Computed values

Cs2CoMn2Te4 (P4222) by r2SCAN+rVV10 -> maximum local magnetic moment 4.32 μ_B, μ_0M_s 0.00 T, FM stabilisation energy against the most favourable competing order -257 meV per magnetic atom
Y2Pd6B (Fm-3m) by r2SCAN -> net magnetic moment μ 0.00 μ_B/atom